Computed values

r²SCAN with a full core hole run on reduced-density amorphous InGaZnO4 (ρ = 5.53 g cm⁻³), mean spectrum of 32 random O atoms, no defects present, broadening width 1 eV, energy scale anchored to the peak measured in ZnO (remark: not checked against measurements; a learned potential made the glass) finished: O K-edge XAS cross section at the maximum of the sole peak = 0.91 Mb